Calculated properties

hybrid DFT (HSE06) run on α-gallium nitride, defect pair of an interstitial H atom and a Ga-site vacancy, spin-polarized, total moment 1 μB at charge state -1 and 0 μB at charge state -2 (remark: from an extrapolated curve; such barriers missed their lab check, and real ones can be far lower) finished: classical hole trapping barrier from configuration-coordinate potential energy curves, defect charge -2 before capture = 1.03 eV
HISS run on monoclinic hafnia [P2₁/c], Mn substitutional on Hf, spin-polarized, total moment 3 μB at charge state 0 and 4 μB at charge state -1 (remark: from an extrapolated curve; such barriers missed their lab check, and real ones can be far lower) finished: ΔEb for electron capture, q = 0 (classical, from potential energy curves along the configuration coordinate) = 1.72 eV
HISS run on HZO (HfZrO₄) [Pc], Cu substitutional on Hf, spin-polarized, total moment 1 μB at charge state -2 and 0 μB at charge state -3 (remark: such barriers missed their lab check, and real ones can be far lower) finished: ΔEb for electron capture, q = -2 (classical, from potential energy curves along the configuration coordinate) = 0.13 eV, electron capture barrier from Marcus theory (initial charge state -2) = 0.11 eV
hybrid DFT (HSE06) run on diamond-cubic germanium [Fd3̄m], defect pair of an interstitial H atom and a substitutional Sn impurity, spin-polarized, total moment 1 μB at charge state 0 and 0 μB at charge state -1 (remark: one charge is never the lowest (negative U); such barriers missed their lab check, and real ones can be far lower) finished: ΔEb for electron capture, q = 0 (classical, from potential energy curves along the configuration coordinate) = 0.48 eV, electron capture barrier from Marcus theory (initial charge state 0) = 0.50 eV, ΔEb for h⁺ capture (Marcus), initial charge state -1 = 0.04 eV
HISS run on β-Ga2O3 [C2/m], Li on Ga's site, on the Ga site with 6 O neighbours at a mean 2.00 Å, net spin 1 μB at charge -1 and 0 μB at charge -2, in a metastable form at charge -1 (remark: the host also self-traps holes; from an extrapolated curve; such barriers missed their lab check, and real ones can be far lower) finished: classical hole trapping barrier from configuration-coordinate potential energy curves, defect charge -2 before capture = 0.13 eV
hybrid DFT (HSE06) run on quartz (silica) [P3₂21], Zn substitutional on Si, total spin moment of 1 μB in the +1 charge state and 0 μB in the 0 charge state, with a metastable structure in the +1 charge state (remark: it has rearranged away from the named sites; the same atoms are lower as another defect; one vibration describes it poorly; such barriers missed their lab check, and real ones can be far lower) finished: classical hole trapping barrier from configuration-coordinate potential energy curves, defect charge 0 before capture = 0.02 eV, ΔEb for h⁺ capture (Marcus), initial charge state 0 = 0.05 eV
DD-r²SCAN run on beta-silicon nitride, As substitutional on Si, total spin moment of 1 μB in the 0 charge state and 0 μB in the -1 charge state, with a metastable structure in the -1 charge state (remark: one charge is never the lowest (negative U); one vibration describes it poorly; from an extrapolated curve; such barriers missed their lab check, and real ones can be far lower) finished: classical hole trapping barrier from configuration-coordinate potential energy curves, defect charge -1 before capture = 2.48 eV
HISS run on α-aluminum oxide, Ca substitutional on Al, spin-polarized, total moment 1 μB at charge state 0 and 0 μB at charge state -1 (remark: the carrier changes its orbital on the way; from an extrapolated curve; such barriers missed their lab check, and real ones can be far lower) finished: classical hole trapping barrier from configuration-coordinate potential energy curves, defect charge -1 before capture = 0.00 eV
hybrid DFT (HSE06) run on diamond cubic silicon [Fd3̄m], interstitial Ge atom, total spin moment of 1 μB in the +1 charge state and 0 μB in the 0 charge state, with a metastable structure in the 0 charge state (remark: one charge is never the lowest (negative U); from an extrapolated curve; such barriers missed their lab check, and real ones can be far lower) finished: ΔEb for electron capture, q = +1 (classical, from potential energy curves along the configuration coordinate) = 0.02 eV, electron capture barrier from Marcus theory (initial charge state +1) = 0.00 eV, classical hole trapping barrier from configuration-coordinate potential energy curves, defect charge 0 before capture = 0.19 eV, ΔEb for h⁺ capture (Marcus), initial charge state 0 = 0.31 eV
DD-r²SCAN run on 4H-SiC [P63mc], O on C's site next to a vacancy of Si, on the hexagonal site of C and the quasi-cubic site of Si, net spin 2 μB at charge 0 and 1 μB at charge -1 (remark: from an extrapolated curve; such barriers missed their lab check, and real ones can be far lower) finished: ΔEb for electron capture, q = 0 (classical, from potential energy curves along the configuration coordinate) = 0.79 eV
DFT (r2SCAN) run on zinc-blende gallium arsenide, Mn substitutional on Ga, spin-polarized, total moment 4 μB at charge state 0 and 5 μB at charge state -1 (remark: depends on the cell's size; such barriers missed their lab check, and real ones can be far lower) finished: ΔEb for electron capture, q = 0 (classical, from potential energy curves along the configuration coordinate) = 1.60 eV, ΔEb for h⁺ capture (Marcus), initial charge state -1 = 0.06 eV
DFT (r2SCAN) run on zinc-blende SiGe [F4̄3m], Y substitutional on Si, alloy with ordered site occupancy, spin-only moment 0 μ_B at charge state +1, 1 μ_B at charge state 0 (remark: one vibration describes it poorly; such barriers missed their lab check, and real ones can be far lower) finished: classical hole trapping barrier from configuration-coordinate potential energy curves, defect charge 0 before capture = 0.04 eV
DD-r²SCAN run on InGaZnO4 [P2/m], interstitial Ga, with its cations ordered, net spin 0 μB at charge +3 and 1 μB at charge +2, in a metastable form at charge +3 (remark: the same atoms are lower as another defect; one charge is never the lowest (negative U); such barriers missed their lab check, and real ones can be far lower) finished: classical hole trapping barrier from configuration-coordinate potential energy curves, defect charge +2 before capture = 1.02 eV
HISS run on zircon-type hafnium silicate, P substitutional on Si, spin-polarized, total moment 0 μB at charge state +1 and 1 μB at charge state 0 (remark: one charge is never the lowest (negative U); the carrier changes its orbital on the way; such barriers missed their lab check, and real ones can be far lower) finished: classical hole trapping barrier from configuration-coordinate potential energy curves, defect charge 0 before capture = 2.46 eV
HISS run on zinc-blende indium phosphide [F4̄3m], Ga substitutional on P, spin-polarized, total moment 1 μB at charge state -1 and 0 μB at charge state -2 (remark: such barriers missed their lab check, and real ones can be far lower) finished: ΔEb for electron capture, q = -1 (classical, from potential energy curves along the configuration coordinate) = 0.01 eV, electron capture barrier from Marcus theory (initial charge state -1) = 0.02 eV, ΔEb for h⁺ capture (Marcus), initial charge state -2 = 0.79 eV
hybrid DFT (HSE06) run on C [Fd-3m], Fe on C's site, net spin 0 μB at charge 0 and 1 μB at charge -1 (remark: the carrier changes its orbital on the way; from an extrapolated curve; such barriers missed their lab check, and real ones can be far lower) finished: ΔEb for electron capture, q = 0 (classical, from potential energy curves along the configuration coordinate) = 1.16 eV